Formula & Symmetry & Theory & Density ρ [g/cc] & Energy above the lowest-energy combination of other phases [meV/atom] \\
\hline
metaarsenous acid & Pca21 & r²SCAN+D4 & 3.30 & 26 \\